First-principles data

Compound	Space group	Case	Method	Remark	Result
Ba2NiPtGe6	Amm2	-	PBEsol+DMFT	-	maximum long-time d-shell magnetic moment in the paramagnetic phase 0.033 μB; largest instantaneous d-electron local moment 0.975 μB; mass enhancement factor 1.046
Mo3 Se6 Te2 W1	P-6m2	neutral Xe interstitial defect, 36-atom cell, from the pure elements	rVV10	-	formation energy E_f 3.0 eV
C4 Mo1 Ti4(001) slab	I4/m	8.6 Å film	r2SCAN+SOC	-	surface energy σ 1.8 J/m²
C3 Hf1 Si2	P3m1	substitutional Ta impurity at the Si site (site 3 of 4), 1 in 16	PBEsol	doubtful: the result may have an error that comes from the set-up or the analysis	largest on-site spin moment 0.057 μB